First-principles data

t-HfO$_2$ (101) slab in vacuum (P42/nmc, 6 cation layers), indexed on a 3.6 × 3.6 × 5.2 Å cell, bare, doped with 2 Sm for Hf and 1 O vacancy per 45 Å² cell, dopants in the middle layers by PBEsol on r2SCAN+rVV10 geometries (remark: not checked against measurements; the doped film is only metastable) → solution energy (taking up bixbyite Sm2O3 and giving off monoclinic HfO2) -0.198 eV per Sm, magnitude of the doping-induced change in the vacuum-level step 0.41 eV